{"formula": "CdZn4Te4S", "sg": "I-4", "xc": "r2SCAN+rVV10", "E_form [eV atom⁻¹]": -0.58}
{"formula": "FeAl6Ge2", "sg": "P-62m, No. 189", "xc": "r2SCAN", "density ρ [g/cc]": 4.24, "signed distance to the hull of all other phases (positive above) [meV/atom]": 81, "crystal binding energy relative to isolated atoms [eV atom⁻¹]": 3.80, "Fermi-level density of states [per eV per atom]": 0.18}
{"formula": "Mg2SnGeN4", "sg": "Pmn21", "xc": "HSE06", "calculated minimum direct band gap [eV]": 2.78, "calculated SOC-corrected band gap [eV]": 2.78, "density ρ [g/cc]": 4.85, "signed distance to the hull of all other phases (positive above) [meV/atom]": 19}
{"formula": "(001)-oriented Y2Ge5 surface", "sg": "Pmmn, No. 59", "xc": "RPBE", "non-dissociative N2 adsorption energy with the RPBE functional [eV]": -0.36}
{"formula": "(010)-oriented Fe2Co5Ga surface", "sg": "Pbam, No. 55", "xc": "r2SCAN", "specific surface energy [J m⁻²]": 1.94}
{"formula": "(11-23)-oriented Sb4S3 surface", "sg": "R-3m, No. 166", "xc": "r2SCAN+D4", "specific surface energy [J m⁻²]": 0.44}
{"formula": "(001)-oriented PmIrSi2 surface", "sg": "Cmcm, No. 63", "xc": "RPBE", "H adsorption energy (RPBE) [eV]": -0.37, "S adsorption energy (RPBE) [eV]": -1.85, "RPBE adsorption energy difference E_ads(H) − E_ads(S) [eV]": 1.48}
{"formula": "Y6MoO12", "sg": "R-3, No. 148", "xc": "r2SCAN", "static dielectric constant for point-charge screening": 26.9}
{"formula": "HfSeS", "sg": "P3m1, No. 156", "xc": "r2SCAN+D4", "mean atomic volume [Å^3/atom]": 24.2}
{"formula": "SrY2O4", "sg": "Pnma", "xc": "HSE06", "HSE06 Fermi surface complexity factor for electrons": 1.1, "HSE06 conduction-band effective mass in the light-mass direction [m₀]": 0.53, "HSE06 electron effective mass along the heaviest direction [m₀]": 1.27, "min[E_CB2(k) − E_CB1(k)] for k near the CBM (HSE06) [eV]": 0.41, "assured Fermi surface complexity factor for electrons from HSE06": 1.1, "assured HSE06 electron DOS effective mass [m₀]": 0.81}
{"formula": "(01-2)-oriented Ba3Fe3N5 surface", "sg": "P-1, No. 2", "xc": "r2SCAN", "specific surface energy [J m⁻²]": 0.53}
{"formula": "(0001)-oriented hexagonal dinickel silicide surface", "case": "without spin polarization", "xc": "r2SCAN", "specific surface energy [J m⁻²]": 1.93}
{"formula": "(110)-oriented Sc6Mg2C surface", "sg": "Fm-3m, No. 225", "xc": "r2SCAN", "workfunction [eV]": 3.38}
{"formula": "LaSnO", "sg": "P4/nmm", "case": "(100) surface", "xc": "r2SCAN", "specific surface energy [J m⁻²]": 0.74}
{"formula": "Er2Os2Al", "sg": "Immm, No. 71", "xc": "r2SCAN", "E_form [eV atom⁻¹]": -0.50}
{"formula": "Co3Sn2", "sg": "R-3m", "case": "(01-12) surface", "xc": "r2SCAN", "workfunction [eV]": 4.46}